DFT results

Calculations on polar orthorhombic (Pca21) ZrO2 with Y on 6.25% of the cation sites and F on 3.12% of the anion sites (stress-free, one quasi-random Zr30Y2O62F2 cell, lowest unconstrained path found for polarization reversal in 32 formula units) with HSE06 on r²SCAN+rVV10 geometries yield a computed band gap (at the transition state) of 5.77 eV.
With HSE06 on r²SCAN+rVV10 geometries, we obtain for t-ZrO₂:Lu (P42/nmc) with 6.25% Lu on the cation sublattice and 1.56% charge-compensating V_O on the O sublattice (stress-free, Zr₃₀Lu₂O₆₃ SQS supercell, one configuration) (remark: not checked against measurements) a computed band gap (counting any defect levels) of 5.58 eV.
Calculations on P42/nmc tetragonal HfO₂:(La,F), La on 12.5% of cation sites, F on 6.25% of anion sites (stress-free, Hf₂₈La₄O₆₀F₄ SQS supercell, one configuration) with DFT-r2SCAN (remark: not checked against measurements; the tetragonal cell is distorted, and is tetragonal only on average) yield a computed band gap (counting any defect levels) of 4.71 eV.
Calculations on perovskite CaZrO3 ((001) film at -3% biaxial strain, space group P21/m) with HSE06 on r²SCAN+rVV10 geometries (remark: not checked against measurements) yield a computed band gap of 5.67 eV.
Calculations on ZrO₂ in the tetragonal P42/nmc phase with 3.12% gadolinium and 3.12% niobium substitution on the cation sublattice (stress-free, Zr₃₀GdNbO₆₄ SQS supercell, one configuration) with HSE06 on r²SCAN+rVV10 geometries (remark: not checked against measurements; 4f levels left out) yield a computed band gap (counting any defect levels) of 4.98 eV.
Calculations on wurtzite-structure Al₀.₆₇Sc₀.₃₃N with 12.5% of its cation sites occupied by Gd (stress-free, Al₂₆Sc₁₆Gd₆N₄₈ SQS supercell, one configuration) with r²SCAN+rVV10 (remark: the same calculation in HSE06 missed its lab check; 4f levels left out) yield a computed band gap (counting any defect levels) of 3.29 eV.
With HSE06 on r²SCAN+rVV10 geometries, we obtain for polar o-HfO₂ with 3.12% of the cations replaced by Cd and 1.56% of the O sites left vacant as compensation (zero stress, single Hf₃₁CdO₆₃ SQS cell, homogeneous polarization switching with polar and spacer layers interchanged) (remark: another path to the same state is lower) a computed band gap (at the transition state) of 4.77 eV.
Calculations on zb-AlN:Zn,Hf with Zn on 4.17% and Hf on 4.17% of cation sites (stress-free, Al₄₄Zn₂Hf₂N₄₈ SQS supercell, one configuration) with r²SCAN+rVV10 (remark: the same calculation in HSE06 missed its lab check) yield a computed band gap (counting any defect levels) of 2.48 eV.
Calculations on a 180° domain wall of (110) orientation in ZrO₂ in its polar orthorhombic Pca2_1 structure (with the tetragonal pattern kept and the polar layers in register) with r²SCAN+rVV10 (remark: not checked against measurements) yield a computed band gap (of a single domain, on the supercell's k-mesh) of 4.44 eV, a computed band gap (with the walls, on the supercell's k-mesh) of 4.45 eV, a valence band edge relative to a single domain's of 0.01 eV and a conduction band edge relative to a single domain's of 0.02 eV.
Calculations on polar orthorhombic (Pca21) ZrO₂ with Sc on 6.25% of the cation sites and F on 3.12% of the anion sites (zero pressure, single Zr₃₀Sc₂O₆₂F₂ SQS realization, uniform (no nucleation or domain walls) switching through the tetragonal phase) with HSE06 on r²SCAN+rVV10 geometries yield a computed band gap (at the transition state) of 5.80 eV.
Calculations on polar o-HfO₂ with 3.12% of the cations replaced by Sr and 1.56% of the O sites left vacant as compensation ((001)-oriented film at -1% epitaxial strain, biaxial, one Hf₃₁SrO₆₃ special quasirandom structure, uniform switching through the t-phase) with HSE06 on r²SCAN+rVV10 geometries (remark: the tetragonal structure is distorted) yield a computed band gap (at the transition state) of 5.91 eV.
With DFT (LDA), we obtain for monoclinic (P21/c) ZrO2 with Mg on 3.12% of the cation sites and compensating vacancies on 1.56% of the O sites (clamped to the polar phase's (001) plane at +3% biaxial strain, in its own lowest orientation, one quasi-random Zr31MgO63 cell) (remark: not checked against measurements) a computed band gap (counting any defect levels) of 3.53 eV.
With DFT-r2SCAN, we obtain for antipolar orthorhombic (Pbca) ZrO2 with Al on 6.25% of the cation sites and compensating vacancies on 1.56% of the O sites (clamped to the polar phase's (001) plane at +2% biaxial strain, in its own lowest orientation, one quasi-random Zr30Al2O63 cell) (remark: not checked against measurements) a computed band gap (counting any defect levels) of 4.09 eV.
Calculations on perovskite SrHfO₃ with 1 Ga_Hf and 1 Nb_Hf substitutions in 8 formula units (minimum-energy configuration among those examined, no residual stress, sp. gr. P-1) with HSE06 on r²SCAN+rVV10 geometries (remark: not checked against measurements) yield a computed band gap of 4.55 eV.
Calculations on the 180° polarization domain wall on (10-10) in wurtzite-structure BN (IDB* model of the zigzag inversion domain boundary, ε11 = ε22 = -2% (3 = polar axis)) with HSE06 on r²SCAN+rVV10 geometries (remark: not checked against measurements; small changes of the gap are unreliable) yield a computed band gap (of a single domain, on the supercell's k-mesh) of 6.55 eV, a computed band gap (with the walls, on the supercell's k-mesh) of 6.50 eV, a valence band edge relative to a single domain's of 0.00 eV and a conduction band edge relative to a single domain's of -0.05 eV.
With HSE06 on r²SCAN+rVV10 geometries, we obtain for wurtzite GaN with La on 16.7% of the cation sites ((0001) film at +3% biaxial strain, one quasi-random Ga40La8N48 cell) (remark: this method missed its lab check) a computed band gap (counting any defect levels) of 2.39 eV.
Calculations on a bilayer of α-In2Se3-type Ga2Se3 (fourfold side down) in AbBcA BaAcB stacking (registry given bottom first, anions in caps) with optB86b-vdW (remark: not checked against measurements; rough, as the gap is nearly or fully closed) yield a computed band gap of 0.06 eV.
Calculations on polar o-HfO₂ with 3.12% of the cations replaced by Mg and 1.56% of the O sites left vacant as compensation (epitaxially strained to the (111) plane of the polar phase at -1% biaxial strain, in its own lowest-energy orientation, single Hf₃₁MgO₆₃ SQS) with DFT (LDA) (remark: not checked against measurements) yield a computed band gap (counting any defect levels) of 3.73 eV.
Calculations on polar orthorhombic (Pca21) HfO2 with Ba on 3.12% of the cation sites and compensating vacancies on 1.56% of the O sites ((111) film at +3% biaxial strain, one quasi-random Hf31BaO63 cell, uniform polarization reversal with the polar and spacer layers swapping roles) with HSE06 on r²SCAN+rVV10 geometries yield a computed band gap (at the transition state) of 5.71 eV.
With HSE06 on r²SCAN+rVV10 geometries, we obtain for orthorhombic Pca2_1 ZrO₂ with Gd and Ti on 6.25% and 3.12% of the cation sites and compensating V_O on 1.56% of the O sites (zero pressure, single Zr₂₉Gd₂TiO₆₃ SQS realization, uniform (no nucleation or domain walls) switching through the tetragonal phase) (remark: 4f levels left out) a computed band gap (at the transition state) of 4.48 eV.
Calculations on Ce-doped orthorhombic Pbcn Hf₀.₅Zr₀.₅O₂ with 6.25% of cation sites doped (epitaxially strained to the (001) plane of the polar phase at -1% biaxial strain, in its own lowest-energy orientation, single Hf₁₅Zr₁₅Ce₂O₆₄ SQS) with DFT-r2SCAN (remark: not checked against measurements) yield a computed band gap (counting any defect levels) of 2.46 eV.
Calculations on wurtzite ZnO with Mg on 16.7% of the cation sites ((0001) film at +3% biaxial strain, one quasi-random Zn40Mg8O48 cell, lowest unconstrained path found for polarization reversal in 48 formula units) with HSE06 on r²SCAN+rVV10 geometries yield a computed band gap (at the transition state) of 3.00 eV.
With DFT-HSE06, we obtain for monoclinic (P21/c) HfO2 with Sn on 18.8% of the cation sites (stress-free, one quasi-random Hf26Sn6O64 cell) (remark: not checked against measurements) a computed band gap (counting any defect levels) of 5.09 eV.
With DFT-r2SCAN, we obtain for rock salt-type AlN:Lu (4.17% of cations) (stress-free, Al₄₆Lu₂N₄₈ SQS supercell, one configuration) (remark: the same calculation in HSE06 missed its lab check) a computed band gap (counting any defect levels) of 4.68 eV.